First-principles data

hexagonal MoP, monocrystalline with (11-20) top facet, current flow along [0001], zero surface specularity / r2SCAN + a Boltzmann size-effect model (remark: not checked against measurements; its bulk resistivity comes from a calculation that missed its lab check) / resistivity of a 5 nm wide square wire at 295 K: 21.9 micro-ohm cm / resistivity of a 10 nm wide square wire at 295 K: 15.2 micro-ohm cm / resistivity of a 20 nm wide square wire at 295 K: 11.9 micro-ohm cm
amorphous indium-gallium oxide (1:1 In:Ga), O atom (bonded to 3 In and 1 Ga; 3.53 Å from the defect) at interstitial H (charge -1; as a hydroxyl; nearest metals Ga at 2.4 Å, In at 2.6 Å, Ga at 2.9 Å, Ga at 3.0 Å and Ga at 3.1 Å) / LAK on r2SCAN geometries (remark: such values missed their lab check; a learned potential made the glass; metals trap two of the electrons, and in HSE06 such forms are almost never as stable as charge +1; includes a lasting rearrangement of the glass) / ¹⁷O quadrupole coupling constant (C_Q): 2.71 MHz
amorphous In-Ga-Zn oxide (In:Ga:Zn = 1:4:1), O atom (bonded to 3 Ga at 1.81 to 1.94 Å), defect-free, quenched sample 1 / HSE06 on r2SCAN geometries (remark: such values missed their lab check; a learned potential made the glass) / ¹⁷O quadrupole coupling constant (C_Q): 4.95 MHz
HI on Si-terminated tetragonal MoSi2(112) in the presence of preadsorbed oxygen (14.5 × 10¹⁴ atoms/cm²), supercell area of 1.24 nm² / RPBE//rev-vdW-DF2 (remark: the same calculation in rev-vdW-DF2 missed its lab check on clean surfaces; the surface itself rearranges; the layer has a lower arrangement that the search missed; may include a further rebuilding of the surface) / energy of adsorption (negative = exothermic): -0.18 eV
non-crystalline In–Ga–Zn oxide with [In]:[Ga]:[Zn] = 2:3:1, O atom (bonded to 1 In, 2 Ga and 1 Zn; 3.23 Å from the defect) at interstitial H (charge +1; as a hydroxyl; nearest metals Ga at 2.6 Å, In at 2.6 Å, Ga at 2.7 Å, In at 2.8 Å and In at 3.0 Å) / r²SCAN (remark: not checked against measurements; a learned potential made the glass; without the cell's charged background, about 0.2 eV higher per unit of positive charge; with the core hole its sign may differ) / O 1s binding energy shift in the initial-state approximation, relative to the O mean in the pristine film: 0.22 eV / initial-state ΔBE(O 1s) vs. the same atom without the defect: 0.16 eV
breakup of the free negative ion VOF2⁻ into VOF and F⁻ fragments / ωB97M-V//ωB97X-D3(BJ) (remark: not checked against measurements; unsure, as CCSD(T) disagrees) / reaction energy for dissociation at 0 K: 4.40 eV
a-InGaZnO4 at a low density of 5.53 g/cm³, Zn atom (bonded to 4 O; 3.54 Å from the defect) at an O vacancy holding two H (charge +2; as one H on metal and a hydroxyl; the missing O was bonded to 4 In; nearest metals In at 2.3 Å, In at 2.3 Å, In at 2.3 Å, In at 2.6 Å and Ga at 3.6 Å) / r²SCAN (remark: such values missed their lab check; a learned potential made the glass) / ⁶⁷Zn quadrupolar coupling constant C_Q: 25.6 MHz / asymmetry parameter of the nuclear quadrupole interaction: 0.14
ligand-exchange pathway from NbCl5 + Al(C2H5)3 to Nb(C2H5)Cl4 + Al(C2H5)2Cl in the gas phase / PW6B95-D3(BJ)//ωB97X-D3(BJ) (remark: not checked against measurements) / enthalpy change of the reaction at 298 K: -71.0 kJ mol⁻¹
clean Cu(111), ordered monolayer of the sulfonic acid C4H10O3S (R-SO3H → RSO3* + ½ H2, R = butyl), Γ = 4.55 molecules nm⁻², 1/cell / rev-vdW-DF2 (remark: not checked against measurements) / ΔE_rxn per molecule (vs uncoated surface + gas, negative if favourable): -1.23 eV / reaction energy per unit area relative to the uncoated surface and gas-phase molecules (negative = favorable): -5.6 eV/nm² / work function of the surface without the monolayer: 5.07 eV
Ruddlesden-Popper form of Ba2ZrO4, (001) thin film, -2% in-plane biaxial strain, I4/mmm, ideal Ruddlesden-Popper setting with a ≤ b / PBEsol on r2SCAN+rVV10 geometries (remark: not checked against measurements) / average Born effective charge of O along the a axis: -2.82 e / site-averaged b-axis Born effective charge of oxygen: -2.82 e / ⟨Z*cc⟩ of O: -2.72 e
gaseous GaI3, name: gallium triiodide / PBE0-D3(BJ)//ωB97X-D3(BJ) (remark: not checked against measurements; probably a little low, as the bonds to iodine come out too short) / vertical first electron affinity: 1.02 eV / vertical detachment energy of the anion: 2.99 eV
Cu(111)/bcc Ta(110) CSL heterointerface containing Mn, most stable site, one solute atom per 0.78 nm², matched at 14:10 surface cells, rotated by 10.2°, Ta strained by 3.1% and -2.7% / r²SCAN (remark: an idealized interface, with no sites tried inside the Ta) / closest Mn-Cu separation at the solute atom: 2.52 Å / closest Mn-Ta separation at the solute atom: 2.66 Å / Bader charge of solute Mn: 0.45 e / Hirshfeld-projected local moment on the Mn impurity atom: 3.69 μ_B / V_Voronoi of the Mn solute: 13.6 Å³
SiHI* → SiI* + H* on Si-terminated TiSi(210) (b < c < a) / harmonic transition-state theory on rev-vdW-DF2 (remark: this method missed its lab check on barriers) / log10(kf/s⁻¹) at 200 °C: 9.4 / log10(kf/s⁻¹) at 300 °C: 10.1 / log10(kf/s⁻¹) at 400 °C: 10.7 / log10 of the site-normalized backward rate constant in s⁻¹ at unit coverages, 300 °C: 12.0
wurtzite AlN:Zr with 6.25% cation-site substitution and 2.08% of cation sites vacant for charge compensation, (0001) thin film under -3% biaxial strain, one quasirandom Al44Zr3N48 supercell, monodomain state / LDA (remark: not checked against measurements) / piezoelectric constant e33: 2.21 C m⁻² / piezoelectric constant e31: -0.96 C m⁻² / piezoelectric constant e15: -0.57 C m⁻² / effective e31 of a clamped film: -1.79 C m⁻²
hydroxylated monoclinic ZrO2(-111), with 4.5 bridging OH per nm², reaction MoO2Br2 → MoO2Br* + Br*, 1.33 nm² cell / rev-vdW-DF2//r2SCAN+rVV10 (remark: r2SCAN+rVV10 missed its lab check on barriers; an approximate top, which may be no true saddle; an unconfirmed saddle; includes a rearrangement of the surface; the adsorbed molecule has a nearly broken bond) / reaction barrier from the adsorbed state: 0.04 eV
w-ZnO:Mg with Mg at 66.7% of cation sites, σ = 0, single SQS configuration, Mg32Zn16O48 / r2SCAN+rVV10 (remark: not checked against measurements) / longitudinal bulk acoustic wave velocity along the c axis, open circuit: 7.35 km s⁻¹
NH3 on Ir(111) with 1.9 preadsorbed MeCp ligands per nm², supercell area of 1.61 nm² / RPBE//rev-vdW-DF2 (remark: the same calculation in rev-vdW-DF2 missed its lab check on clean surfaces; the clean surface's cell may differ in width) / shift in adsorption energy vs. the clean surface (positive if weaker): 0.55 eV
non-crystalline In–Ga–Zn oxide with [In]:[Ga]:[Zn] = 2:1:1, Zn atom (bonded to 4 O; 2.65 Å from the defect) at an O vacancy holding one H (charge -1; as H on metal; the missing O was bonded to 1 Ga and 2 Zn; nearest metals Zn at 1.6 Å, Ga at 1.6 Å, Zn at 2.2 Å, Zn at 2.6 Å and In at 3.3 Å) / HSE06 on r2SCAN geometries (remark: such values missed their lab check; a learned potential made the glass; the structure isn't a minimum in HSE06; it may ionize in a larger cell; metals trap two of the electrons, and in HSE06 such forms are almost never as stable as charge +1) / ⁶⁷Zn quadrupolar coupling constant C_Q: 40.4 MHz
TiCl2* + H* → TiCl* + HCl* on TiN(100) (N/Ti termination) / harmonic transition-state theory on optB88-vdW//rev-vdW-DF2 (remark: the same calculation in rev-vdW-DF2 missed its lab check on barriers; the saddle is only one stage's, and another may be higher; freeing the products takes more than this barrier; DFT didn't follow the whole path; a reactant or product has no intact minimum) / common logarithm of the rate constant of the forward reaction in s⁻¹ per site, at 200 °C and unit coverages: -16.0 / common logarithm of the rate constant of the forward reaction in s⁻¹ per site, at 300 °C and unit coverages: -10.6 / common logarithm of the rate constant of the forward reaction in s⁻¹ per site, at 400 °C and unit coverages: -6.9
aqueous cleavage of the Si-O bond of SiF-O at a corner of the cage Si4O6, whose other corners bear H (a cluster model of SiO2) by F⁻, associative pathway, 3 additional explicit waters, etchant concentration 1 mol/L / ωB97M-V/SMD//B3LYP-D4 (remark: this method missed its lab check) / Gibbs energy change ΔG for forming the prereaction complex from the separated reactants at 25 °C: 42.9 kJ mol⁻¹ / free energy ΔG of the reaction intermediate referenced to infinitely separated reactants (adduct, 25 °C): -17.1 kJ mol⁻¹ / free energy of the second transition state (Si–O bond breaking) relative to the isolated reactants at 25 °C: -1.3 kJ mol⁻¹ / Gibbs free energy of the product complex relative to the separated reactants at 25 °C: -78.6 kJ mol⁻¹
polar orthorhombic HfO2 (space group 29) with cation-site Y at 6.25% and compensating O vacancies on 1.56% of the O sublattice, biaxially strained (-1%) (111) film, one Hf30Y2O63 special quasi-random supercell, monodomain state, direction 1 the long axis and direction 3 the polar axis, with P measured from fluorite / GGA-PBEsol (remark: not checked against measurements) / elastic stiffness C11: 393 GPa / elastic stiffness C22: 388 GPa / elastic stiffness C33: 384 GPa / elastic stiffness C23: 134 GPa / elastic stiffness C13: 130 GPa / elastic stiffness C12: 163 GPa
amorphous Ga-Zn oxide (Ga:Zn = 1:5), Ga atom (neighbours O at 1.85, 1.85 and 1.89 Å; nearest metal Zn at 2.61 Å; 2.51 Å from the defect) with the most spin in its sphere at an O vacancy holding one H (charge 0; as H on metal; the missing O was bonded to 2 Ga and 1 Zn; nearest metals Ga at 1.9 Å, Ga at 2.0 Å, Ga at 2.5 Å, Zn at 2.5 Å and Zn at 3.1 Å) / LAK on r2SCAN geometries (remark: a learned potential made the glass; this form is never the stable one in HSE06) / s-channel spin population in the atom's projector augmented-wave sphere: 0.099 electrons / p-electron spin moment of the atom within its PAW sphere: 0.114 electrons / on-site d spin population (PAW sphere): 0.004 electrons
amorphous indium-zinc oxide (1:2 In:Zn), O atom (bonded to 1 In and 3 Zn; 2.76 Å from the defect) at an O vacancy holding one H (charge +1; as H on metal; the missing O was bonded to 1 In and 3 Zn; nearest metals Zn at 1.6 Å, Zn at 2.3 Å, In at 2.3 Å, Zn at 2.9 Å and Zn at 3.6 Å) / HSE06 on r2SCAN geometries (remark: such values missed their lab check; a learned potential made the glass; includes a lasting rearrangement of the glass) / ¹⁷O quadrupole coupling constant (C_Q): 2.27 MHz
gaseous SiCl3(NH2), name: aminotrichlorosilane / ωB97M-V//ωB97X-D3(BJ) / ΔE_relax (cation, neutral geometry → cation geometry): -0.66 eV